Computed values

Na2TlBiIBr5 in P1 by PBEsol+D3(BJ) (remark: doubtful: it includes the strain energy of another functional's geometry) => energy of mixing from Na2TlBiI6 and Na2TlBiBr6 in the R3 structure 4.547 meV/atom
Na2TlBiI3Br3 in P1, No. 1 by vdW-DF-C09 (remark: doubtful: it includes the strain energy of another functional's geometry) => energy of mixing from Na2TlBiI6 and Na2TlBiBr6 in the R3 structure 12.02 meV/atom